Simulation summary

When CaTiO2S [P3m1] is calculated with GGA-PBE (remark: doubtful), the CBM effective mass is 2.00 m₀.
We ran GGA-PBEsol on Sr4Ti3O10 [I4/mmm] and found that its CBM effective mass is 0.60 m₀.
We ran r²SCAN on Sr2MgWO6 [P4/mcc] (remark: doubtful) and found that its CBM effective mass is 1.36 m₀.
We ran SCAN on BaPbTi2O6 [Amm2] (+1.5% biaxial strain in the (001) plane) and found that its CBM effective mass is 0.87 m₀.